First-principles data

According to r²SCAN+rVV10, InSbSe (space group No. 6) has a bulk modulus K of 22 GPa.

At the r2SCAN meta-GGA level, ScRuIn (space group I4mm) shows a bulk modulus K of 125 GPa.

At the r²SCAN+rVV10 level, SnCu2SeS2 (space group No. 9) shows a bulk modulus K of 74 GPa.

At the r²SCAN+rVV10 level, spinel CdLa2Se4 shows a bulk modulus K of 52 GPa.